Simulation summary

We ran BEEF-vdW on the (001) surface of Mg8AuAl2 [Immm] (21.4 Å film) and found that its calculated VBM–CBM gap is 0.00 eV.